DFT results

rev-vdW-DF2 gives (CH₃)₃CN adlayer on the Si-terminated Mo₃Si (110) facet (surface cell area 2.03 nm²) (remark: not checked against measurements) an average formation energy per adsorbate at a coverage of 0.5 nm⁻², relative to gas-phase CH₄, NH₃ and H₂ of 1.79 eV, an average formation energy per adsorbate at a coverage of 1.0 nm⁻², relative to gas-phase CH₄, NH₃ and H₂ of 1.78 eV, an average formation energy per adsorbate at a coverage of 1.5 nm⁻², relative to gas-phase CH₄, NH₃ and H₂ of 1.77 eV, an average formation energy per adsorbate at a coverage of 2.0 nm⁻², relative to gas-phase CH₄, NH₃ and H₂ of 1.79 eV, an average formation energy per adsorbate at a coverage of 2.5 nm⁻², relative to gas-phase CH₄, NH₃ and H₂ of 1.90 eV and an average formation energy per adsorbate at a coverage of 3.0 nm⁻², relative to gas-phase CH₄, NH₃ and H₂ of 1.99 eV.
r²SCAN+rVV10//rev-vdW-DF2 gives an adlayer of dmap on Cu(111) (1.41 nm² cell, dmap: 1-dimethylamino-2-propoxide) (remark: not checked against measurements; the surface itself rearranges; a forced packing, past saturation) an integral formation energy per adsorbate at 5.7 nm⁻² coverage, vs. CH₄(g), H₂O(g), NH₃(g) and H₂(g) of 5.80 eV.
RPBE//rev-vdW-DF2 predicts that an adlayer of atomic Br on Hf/N-terminated HfN(100) (1.03 nm² cell) (remark: not checked against measurements; a forced packing, past saturation; the program warned about an electronic state) has a mean energy of formation per adsorbate from Br₂(g) at 9.7 per nm² of -1.61 eV.
r²SCAN+rVV10//rev-vdW-DF2 gives an atomic nitrogen overlayer on the silicon-terminated (021) face of C49-TiSi₂ (unit cell with a < c < b) (surface cell area 1.36 nm²) (remark: not checked against measurements; the surface itself rearranges; at best metastable in rev-vdW-DF2; may be far too high, as forms that rebuild the surface were set aside) a mean energy of formation per adsorbate from N₂(g) at 16.2 per nm² of -1.06 eV.
RPBE//rev-vdW-DF2 predicts that an adlayer of Me-amd on Al/Sc-terminated Al3Sc(111) (2.03 nm² cell, Me-amd: N,N'-dimethylacetamidinate) (remark: not checked against measurements) has an average formation energy per adsorbate at a coverage of 0.5 nm⁻², relative to gas-phase CH₄, NH₃ and H₂ of 5.04 eV, an average formation energy per adsorbate at a coverage of 1.0 nm⁻², relative to gas-phase CH₄, NH₃ and H₂ of 5.05 eV, an average formation energy per adsorbate at a coverage of 1.5 nm⁻², relative to gas-phase CH₄, NH₃ and H₂ of 5.04 eV, an average formation energy per adsorbate at a coverage of 2.0 nm⁻², relative to gas-phase CH₄, NH₃ and H₂ of 5.02 eV, an average formation energy per adsorbate at a coverage of 2.5 nm⁻², relative to gas-phase CH₄, NH₃ and H₂ of 5.12 eV and an average formation energy per adsorbate at a coverage of 3.0 nm⁻², relative to gas-phase CH₄, NH₃ and H₂ of 5.24 eV.
r²SCAN+rVV10//rev-vdW-DF2 predicts that Ni adatom layer on NiAl(110) terminated by both Al and Ni atoms (surface cell area 0.94 nm²) (remark: not checked against measurements; lies above a mixture of thinner and denser layers in rev-vdW-DF2; may include the slab's own magnetism; the program warned about an electronic state) has an average formation energy per adsorbate at a coverage of 10.7 nm⁻², relative to bulk Ni of 0.53 eV and an average formation energy per adsorbate at a coverage of 14.9 nm⁻², relative to bulk Ni of 0.37 eV.
rev-vdW-DF2 predicts that OH adsorbed on W(110) (surface cell area 1.14 nm²) has an adsorbate formation energy averaged over the layer, 12.3 nm⁻², with chemical potentials set by H₂O(g) and H₂(g) of -1.25 eV, an adsorbate formation energy averaged over the layer, 14.1 nm⁻², with chemical potentials set by H₂O(g) and H₂(g) of -1.21 eV and an adsorbate formation energy averaged over the layer, 14.9 nm⁻², with chemical potentials set by H₂O(g) and H₂(g) of -1.12 eV.
rev-vdW-DF2 gives hydrogen adatom layer on the Ti₅Si₃(0001) surface exposing both silicon and titanium (surface cell area 1.44 nm²) (remark: not checked against measurements) a mean energy of formation per adsorbate from H₂(g) at 2.1 per nm² of -1.36 eV, a mean energy of formation per adsorbate from H₂(g) at 4.2 per nm² of -0.97 eV, a mean energy of formation per adsorbate from H₂(g) at 14.6 per nm² of -0.48 eV and a mean energy of formation per adsorbate from H₂(g) at 23.6 per nm² of -0.23 eV.